According to r²SCAN, Ti₄Ga₃ (P6/mmm) has a mean Bader basin volume (Ti) of 13.6 Å³ and a mean Bader basin volume (Ga) of 18.2 Å³.
At the r²SCAN level, La5Nb2O12 (C2/m) shows a mean Bader basin volume (La) of 19.0 Å³, a mean Bader basin volume (Nb) of 9.7 Å³ and a mean Bader basin volume (O) of 15.2 Å³.
According to r2SCAN+U, BaVO₃ (Cm) has a mean Bader basin volume (Ba) of 21.9 Å³, a mean Bader basin volume (V) of 6.8 Å³ and a mean Bader basin volume (O) of 12.7 Å³.
According to r2SCAN+U, K2Mn3V2O8(OH)2 (C2/m) has a mean Bader basin volume (K) of 19.3 Å³, a mean Bader basin volume (Mn) of 9.7 Å³, a mean Bader basin volume (V) of 7.6 Å³, a mean Bader basin volume (O) of 15.5 Å³ and a mean Bader basin volume (H) of 1.9 Å³.
At the r2SCAN+U level, Sr₂Mn(BO₃)₂ (C2/m) shows a mean Bader basin volume (Sr) of 16.0 Å³, a mean Bader basin volume (Mn) of 9.8 Å³, a mean Bader basin volume (B) of 1.6 Å³ and a mean Bader basin volume (O) of 14.2 Å³.
According to r²SCAN, Ba₂Rh₂Ir₃B₄ (Fmmm) has a mean Bader basin volume (Ba) of 21.2 Å³, a mean Bader basin volume (Rh) of 16.1 Å³, a mean Bader basin volume (Ir) of 19.1 Å³ and a mean Bader basin volume (B) of 8.5 Å³.
At the r2SCAN+rVV10 level, C₁₁H₉F₃N₄O₇S (P-1) shows a mean Bader basin volume (C) of 9.1 Å³, a mean Bader basin volume (H) of 5.6 Å³, a mean Bader basin volume (O) of 16.8 Å³, a mean Bader basin volume (N) of 8.8 Å³, a mean Bader basin volume (S) of 4.7 Å³ and a mean Bader basin volume (F) of 15.4 Å³.
At the r2SCAN+rVV10 level, C₁₈H₁₀Br₂N₂O₄ (P2₁/c) shows a mean Bader basin volume (C) of 9.3 Å³, a mean Bader basin volume (H) of 5.2 Å³, a mean Bader basin volume (O) of 17.2 Å³, a mean Bader basin volume (N) of 14.3 Å³ and a mean Bader basin volume (Br) of 30.7 Å³.
According to r²SCAN, TmFe₄Al₈ (I4/mmm) has a mean Bader basin volume (Tm) of 15.2 Å³, a mean Bader basin volume (Fe) of 20.5 Å³ and a mean Bader basin volume (Al) of 11.3 Å³.
According to r2SCAN+rVV10, BaRuCl6 (C2/c) has a mean Bader basin volume (Ba) of 25.2 Å³, a mean Bader basin volume (Ru) of 12.5 Å³ and a mean Bader basin volume (Cl) of 29.0 Å³.
At the r2SCAN+rVV10 level, LiInSn₂Cl₆ (R3) shows a mean Bader basin volume (Li) of 3.8 Å³, a mean Bader basin volume (In) of 33.0 Å³, a mean Bader basin volume (Sn) of 23.7 Å³ and a mean Bader basin volume (Cl) of 32.6 Å³.
At the r²SCAN level, Y₂MnPt₉ (P4/mmm) shows a mean Bader basin volume (Y) of 12.0 Å³, a mean Bader basin volume (Mn) of 9.8 Å³ and a mean Bader basin volume (Pt) of 18.2 Å³.
According to r²SCAN, V₂Ni₈As (C2/m) has a mean Bader basin volume (V) of 9.3 Å³, a mean Bader basin volume (Ni) of 11.2 Å³ and a mean Bader basin volume (As) of 14.3 Å³.
According to r²SCAN, Sr₃HfRuO₇ (I4mm) has a mean Bader basin volume (Sr) of 16.8 Å³, a mean Bader basin volume (Hf) of 9.3 Å³, a mean Bader basin volume (Ru) of 10.5 Å³ and a mean Bader basin volume (O) of 13.9 Å³.
According to r²SCAN, La₂Pd₄As₃Te (P-4m2) has a mean Bader basin volume (La) of 22.4 Å³, a mean Bader basin volume (Pd) of 19.4 Å³, a mean Bader basin volume (As) of 20.5 Å³ and a mean Bader basin volume (Te) of 23.9 Å³.
According to r2SCAN+rVV10, Tl₅InCl₆ (C2/m) has a mean Bader basin volume (Tl) of 32.0 Å³, a mean Bader basin volume (In) of 30.9 Å³ and a mean Bader basin volume (Cl) of 32.4 Å³.